DFT results

| compound | symmetry | functional | mean atomic volume [Å3/atom] |
|---|---|---|---|
| Si2BAs | R3m | r2SCAN+rVV10 | 17 |